Simulation summary

Within DFT-r2SCAN, B2 C1 Ho1 Pd2 (space group I4/mmm) is found to have an E_f of -0.55 eV per atom.

Within r²SCAN+rVV10, As4 Cd1 Hg1 (space group C222₁) is found to have an E_f of -0.05 eV per atom.

Within r²SCAN+rVV10, Ca1 Cd1 Eu1 Sb2 (space group Cmc2₁) is found to have an E_f of -0.97 eV per atom.

Within DFT-r2SCAN, Ba7 Cs1 Nb4 O24 Ta4 (space group P4mm) is found to have an E_f of -3.09 eV per atom.

Li3 Lu4 Na3 O9 (space group R3m) was studied in DFT-HSE06, where its E_f equals -2.69 eV per atom.

Within DFT-r2SCAN, Ge1 O4 Si1 (space group P3₁21) is found to have an E_f of -2.38 eV per atom.

Ca2Hg9Zn8 (space group R-3m) was studied in DFT-r2SCAN, where its E_f equals -0.09 eV per atom.

Within DFT-PBEsol, Nb6 Pb1 Ta1 Zr2 (space group Pmma) is found to have an E_f of -0.04 eV per atom.

Within DFT-r2SCAN, Be2 N3 P1 (space group Cmc2₁) is found to have an E_f of -1.17 eV per atom.

P3 Te2 W4 (space group R3m) was studied in r²SCAN+D4, where its E_f equals -0.28 eV per atom.

Within DFT-r2SCAN, Ag1 K1 Mo6 S6 (space group P6̄) is found to have an E_f of -0.72 eV per atom.

Hg1 Pt2 Sb1 (space group Pbcm) was studied in DFT-r2SCAN, where its E_f equals -0.31 eV per atom.

Mn4BeB3 (space group Imm2) was studied in DFT-r2SCAN, where its E_f equals -0.33 eV per atom.

Within DFT-r2SCAN, Pt2 S2 Si1 (space group Pbcn) is found to have an E_f of -0.47 eV per atom.

Within r²SCAN0, O5 Rb3 Re1 (space group P4̄2₁m) is found to have an E_f of -1.88 eV per atom.

Ba3 O15 Rb2 Ta2 W2 (space group P3̄m1) was studied in DFT-r2SCAN, where its E_f equals -2.88 eV per atom.

L10 PtHg was studied in DFT-r2SCAN, where its E_f equals -0.01 eV per atom.

Within DFT-r2SCAN, B12 Be1 Mg3 Ti2 (space group P6mm) is found to have an E_f of -0.42 eV per atom.

Within DFT-r2SCAN, Ag1 Cu1 In2 S4 (space group Pc) is found to have an E_f of -0.60 eV per atom.

Within r²SCAN+rVV10, As2 Se1 Te2 (space group P2₁/c) is found to have an E_f of -0.04 eV per atom.

Within DFT-HSE06, LiInGeO4 (space group Pnma) is found to have an E_f of -1.84 eV per atom.

Within r²SCAN+rVV10, Cl4 O1 Ru1 (space group I4) is found to have an E_f of -0.64 eV per atom.

Within DFT-r2SCAN, Mo3O7F2 (space group Ama2) is found to have an E_f of -2.29 eV per atom.

Within r²SCAN+rVV10, CdZrSnS4 (space group Imma) is found to have an E_f of -1.07 eV per atom.

Cd2 In3 Mo2 S4 (space group P3̄m1) was studied in r²SCAN+rVV10, where its E_f equals -0.51 eV per atom.

Ag2 As4 Hg1 Se12 Tl2 Zn3 (space group C2) was studied in r²SCANh, where its E_f equals -0.42 eV per atom.

Within rev-vdW-DF2, Hf1 Te5 (space group Cmcm) is found to have an E_f of -0.42 eV per atom.

Within DFT-PBEsol, C6 Ge1 Sn1 (space group P6₃mc) is found to have an E_f of 1.37 eV per atom.

Al1 B2 O6 V1 (space group R3̄) was studied in r²SCAN+U, where its E_f equals -2.84 eV per atom.

pyrite-type SnO2 (space group Pa-3) was studied in DFT-r2SCAN, where its E_f equals -1.77 eV per atom. In the lab, SnO2 (rutile, P42/mnm) shows a formation enthalpy of -138.8 kcal/mol.

Ni3O4 (space group Cmmm) was studied in r²SCAN+U, where its E_f equals -1.06 eV per atom.

O2 Sb1 (space group Pbcn) was studied in r²SCAN+rVV10, where its E_f equals -1.30 eV per atom. When O2 Sb1 (phase not stated) is measured, the formation enthalpy is -475.2 kJ/mol.